Simulation summary

Calculations on WNb2CN2 [P3m1, no. 156] with SevenNet-0 (machine-learned potential) yield an elastic stiffness constant C44 of 104.8 GPa, a Poisson's ratio from the Hill-averaged bulk and shear moduli of 0.305, a longitudinal wave speed cL in a polycrystal of 6.480 km s⁻¹, a transverse acoustic velocity vT in polycrystalline form of 3.429 km s⁻¹ and a Debye temperature from elastic constants of 511.3 K.